The (010) surface plane of RhCoCuAl3 intermetallic (Amm2) (film thickness 6.2 Å) was studied in GGA-PBEsol, where its work function equals 4.8 eV.
Within optPBE-vdW, Mn4Al4Si3Ge (I4mm) (remark: doubtful: it includes the strain energy of another functional's geometry) is found to have an energy of mixing from MnAlGe and MnAlSi in the P4/nmm structure of 2.352 meV/atom.
The (100) surface plane of iron silicide Fe10Si (C2/m) (film thickness 9.9 Å) was studied in HSE06 hybrid DFT, where its calculated band gap equals 0.0 eV.
Within GGA-PBEsol, SrPtIn4 (P21/m) is found to have a lattice constant a of 4.557 Å, a lattice constant b of 7.433 Å and a lattice constant c of 8.790 Å.
ZrTiAg intermetallic (I4mm) was studied in r2SCAN+SOC, where its formation energy equals -0.1 eV per atom.
A neutral vacant Na site (Va_{Na}) in potassium sodium silver phosphide KNa2Ag3P2 (R-3m) (32-site supercell) was studied in optB86b-vdW, where its calculated widest gap near the Fermi level equals 0.674 eV and its calculated gap between filled and empty levels equals 0.000 eV.
Within AM05, ordered Zn0.5Cd0.5Se (Pmn21) (remark: doubtful: the k-mesh, or the interpolation on it, may be too coarse) is found to have a reflectance at 589 nm of 24.54 %, a refractive index at 589 nm of 2.930 and an extinction coefficient at 589 nm of 0.293.
The (010) surface plane of silver tin selenide Ag5SnSe6 (C2/m) (film thickness 5.8 Å) was studied in r2SCAN meta-GGA, where its density of states within about 0.2 eV of the Fermi level equals 0.540 states/eV per atom.
Within GGA-PBEsol, a Cd-on-Cu substitution (Cd_{Cu}) in magnesium copper tin telluride MgCu2SnTe4 (P-42m) (Cd doping level: 25%) is found to have a density of states within about 0.4 eV of the Fermi level of 0.200 states/eV per atom.
Within r2SCAN meta-GGA, a neutral vacant Ti site (Va_{Ti}) in TiIn3 intermetallic (I4/mmm) (supercell size: 36 atoms, chemical potential limit: Ti-rich) is found to have a formation energy of 0.9 eV.
CaIr2In7 intermetallic (I4/mmm) was studied in r2SCAN meta-GGA, where its volume equals 23 Å³ per atom.
the iridium copper oxide Ir4Cu3O12 (Im-3) was studied in optB88-vdW, where its density of states within about 0.4 eV of the Fermi level equals 0.786 states/eV per atom.